C at the Σ19 (116)[1-10] symmetric tilt grain boundary in bcc Mo, substituting for Mo 2.5 Å from the boundary plane, one solute atom per 0.61 nm² / r²SCAN (remark: this method missed its lab check) / segregation energy from an interstitial site in bulk Mo (negative if bound) -1.07 eV